BeZnCd₄Se₆ (Cm, monoclinic); LDA; calculated VBM–CBM gap: 0.83 eV
HfZrTaN₃ (C2/c, monoclinic); r2SCAN+rVV10; E_f: -1.69 eV per atom
InGa₂Al₃Se₃S₃ (P31m, trigonal); PET-MAD-S 1.6+D3(BJ) (machine-learned potential); E_f: -0.85 eV per atom
Sr₃Ga₂O₆ (I4/mmm, tetragonal); PBEsol; bulk modulus B: 123 GPa